Mn1 Ni1 S1 Te1 (No. 160), neutral antisite manganese on the tellurium sublattice (MnTe), 28-atom supercell, referenced to the pure elements / LDA (remark: doubtful: it includes the strain energy of another functional's geometry) / defect formation energy 2.62 eV
C1 O1 Zr6 (No. 155), neutral vacancy on the zirconium sublattice (VZr) (next to 2 C), 32-atom supercell, referenced to the pure elements / MACE-MPA-0 (machine-learned potential) / defect formation energy 3.63 eV
KMgH9C2O10 (P-1), neutral H vacancy (site 1 of 5), 46-atom cell, from the pure elements / MS-B86bl (remark: doubtful: it includes the strain energy of another functional's geometry) / defect formation energy 2.21 eV
Al2 As3 In1 (No. 156), neutral vacancy on the aluminum sublattice (VAl) (site 4 of 4), 36-atom supercell, referenced to the pure elements / PET-OMat-S (machine-learned potential) / defect formation energy 2.60 eV
Ca2GaAl (Cmcm), neutral H interstitial, 32-atom cell, from the pure elements / r2SCAN / defect formation energy -0.41 eV
Au1 Mg2 Y1 (No. 216), neutral antisite magnesium on the yttrium sublattice (MgY), 32-atom supercell, referenced to the pure elements / PET-OMat-S (machine-learned potential) / defect formation energy 0.85 eV
N4 W3 Zr3 (No. 5), neutral antisite zirconium on the tungsten sublattice (ZrW) (site 2 of 2), 30-atom supercell, referenced to the pure elements / PBEsol / defect formation energy -2.72 eV
In1 N6 Sc2 Y3 (No. 164), neutral antisite scandium on the yttrium sublattice (ScY) (site 1 of 2), 36-atom supercell, referenced to the pure elements / HSE06 (remark: doubtful: it includes the strain energy of another functional's geometry) / defect formation energy -0.31 eV
Ge1 Hf1 O8 Si2 (No. 71), neutral vacancy on the silicon sublattice (VSi), 48-atom supercell, referenced to the pure elements / PBEsol / defect formation energy 12.88 eV
ordered Mg0.5Zn0.5Sn2O3, neutral vacancy on the tin sublattice (VSn) (site 1 of 4) in a sheet, 36-atom supercell, referenced to the pure elements / HSE06 / defect formation energy 2.77 eV
Pb7 S4 Se3 (No. 12), neutral vacancy on the sulfur sublattice (VS) (site 2 of 2), 42-atom supercell, referenced to the pure elements / r2SCAN / defect formation energy 2.51 eV
Mg5Ag6Al (C2/m), neutral Mg vacancy (site 1 of 3), 24-atom cell, from the pure elements / LDA (remark: doubtful: it includes the strain energy of another functional's geometry) / defect formation energy 1.75 eV
In2 Pd1 Zr1 (No. 123), neutral antisite indium on the palladium sublattice (InPd), 32-atom supercell, referenced to the pure elements / PET-OMat-S (machine-learned potential) / defect formation energy 2.15 eV
Cu1 Ga5 Te8 (No. 5), neutral vacancy on the gallium sublattice (VGa) (site 1 of 4), 42-atom supercell, referenced to the pure elements / optB88-vdW (remark: doubtful: it includes the strain energy of another functional's geometry) / defect formation energy 1.76 eV
Ag2In2GeSe6 (Cc), neutral Ag vacancy (site 1 of 2), 44-atom cell, from the pure elements / LDA (remark: doubtful: it includes the strain energy of another functional's geometry) / defect formation energy 0.90 eV
In1 S2 Se2 Ta2 (No. 8), neutral vacancy on the selenium sublattice (VSe), 35-atom supercell, referenced to the pure elements / HSE06 (remark: doubtful: it includes the strain energy of another functional's geometry) / defect formation energy 3.44 eV
quadruple perovskite BiMn7O12 (No. 8), neutral vacancy on the manganese sublattice (VMn) (site 3 of 5), 40-atom supercell, referenced to the pure elements / LDA (remark: doubtful: it includes the strain energy of another functional's geometry) / defect formation energy 3.27 eV
YGaGe (P3m1), neutral Ga-on-Ge antisite, 24-atom cell, from the pure elements / PBEsol / defect formation energy -0.12 eV
ordered In0.875Al0.125As (No. 25), neutral vacancy on the indium sublattice (VIn) (site 4 of 5), 32-atom supercell, referenced to the pure elements / MACE-MPA-0 (machine-learned potential) / defect formation energy 2.03 eV
Se10 Sn1 Zr4, neutral vacancy on the selenium sublattice (VSe) (site 4 of 5) in a sheet, 30-atom supercell, referenced to the pure elements / r2SCAN / defect formation energy 1.20 eV
ordered ZnS0.2Se0.4Te0.4 (No. 8), neutral vacancy on the zinc sublattice (VZn) (next to 1 Se and 3 Te), 30-atom supercell, referenced to the pure elements / r2SCAN / defect formation energy 2.76 eV
ZrBr2Cl (Amm2), neutral Br vacancy (site 2 of 3), 32-atom cell, from the pure elements / rev-vdW-DF2 / defect formation energy 3.93 eV
Mo3 Nb1 W2 (No. 65), neutral antisite tungsten on the molybdenum sublattice (WMo) (next to 4 Mo and 4 W), 36-atom supercell, referenced to the pure elements / PBEsol / defect formation energy -0.05 eV
Ag1 K1 P1 Rb1 (No. 38), neutral antisite phosphorus on the silver sublattice (PAg), 32-atom supercell, referenced to the pure elements / optPBE-vdW (remark: doubtful: it includes the strain energy of another functional's geometry) / defect formation energy 0.83 eV